First-principles data

DFT (r2SCAN) gives an O atom (bonded to 2 In and 1 Zn; to 3 In and 1 Zn without the defect; 3.60 Å from the defect) at interstitial H (charge -1; as a hydroxyl; nearest metals Zn at 2.3 Å, In at 2.6 Å, Zn at 2.9 Å, In at 2.9 Å and Ga at 2.9 Å) in amorphous InGaZnO4 of low density (5.53 g/cm³) (remark: not checked against measurements; a learned potential made the glass; metals trap two of the electrons, and in HSE06 such forms are almost never as stable as charge +1; without the cell's charged background, about 0.2 eV higher per unit of positive charge; with the core hole its sign may differ) an O 1s XPS binding energy shift (initial-state approximation) referenced to the mean of all O sites in the defect-free film of -0.26 eV and a defect-induced initial-state shift in the O 1s binding energy of the same atom of -0.51 eV.